Simulation summary

CaSc2O4 (space group Pnma), (010) surface
functional: the study of adsorption in HSE06 (starting from r2SCAN's structures)
adsorption energy of F by HSE06: -0.156 eV

h-yttrium indium oxide, (11-20) face
functional: the study of adsorption in HSE06 (starting from r2SCAN's structures)
adsorption energy of F by HSE06: 1.06 eV